(10-10)-oriented BaRh2Zn surface [#166], slab thickness = 7.7 Å by HISS+SOC -> electronic DOS in a window of about ±0.2 eV centered on the Fermi energy 0.295 states/eV per atom
RuNi2Cu2Al5, (110) film, about 8 Å thick (on the ordered crystal's own axes) by PBEsol -> electronic DOS in a window of about ±0.2 eV centered on the Fermi energy 0.427 states/eV per atom
Ru5Pt4 [I4/mmm] by OFR2 -> electronic DOS in a window of about ±0.2 eV centered on the Fermi energy 0.897 states/eV per atom
ZrTi2In5 [I4/mmm], (100) surface, 8.5 Å film by HSE06 -> electronic DOS in a window of about ±0.2 eV centered on the Fermi energy 0.546 states/eV per atom
(110)-oriented MnRh2Al3 surface [#123], slab thickness = 8.3 Å by r2SCAN -> electronic DOS in a window of about ±0.2 eV centered on the Fermi energy 0.550 states/eV per atom, spin polarization ratio near the Fermi energy -13.66 %, largest local spin magnetic moment μ_spin 3.965 Bohr magnetons
(101)-oriented Zr5Mo surface [#123], slab thickness = 12.7 Å by HSE06 (remark: doubtful: the cells may differ in a second way, such as a distortion that only some of them made, so their differences needn't come from the stated change) -> electronic DOS in a window of about ±0.2 eV centered on the Fermi energy 0.862 states/eV per atom
(010)-oriented SrRhBi surface [#11], slab thickness = 6.8 Å by HSEsol -> electronic DOS in a window of about ±0.2 eV centered on the Fermi energy 0.654 states/eV per atom
(0001)-oriented Ta5Mo2 surface [#166], slab thickness = 13.0 Å by HISS -> electronic DOS in a window of about ±0.2 eV centered on the Fermi energy 0.912 states/eV per atom
(100)-oriented CrTiCN surface [#99], slab thickness = 10.3 Å by PBEsol -> electronic DOS in a window of about ±0.2 eV centered on the Fermi energy 0.550 states/eV per atom, spin polarization ratio near the Fermi energy 16.89 %, largest local spin magnetic moment μ_spin 2.083 Bohr magnetons
Ca6Pt5Ag, (010) film, ~7 Å thick ({110} of the parent cubic lattice) by HSE06 (remark: doubtful) -> electronic DOS in a window of about ±0.2 eV centered on the Fermi energy 0.218 states/eV per atom
BaNi2Ge [#166] by TASK -> electronic DOS in a window of about ±0.2 eV centered on the Fermi energy 0.636 states/eV per atom, average Fermi velocity 4.643 10⁵ m/s
Zr3Au3Cu2 [#189] by SOGGA -> electronic DOS in a window of about ±0.2 eV centered on the Fermi energy 1.016 states/eV per atom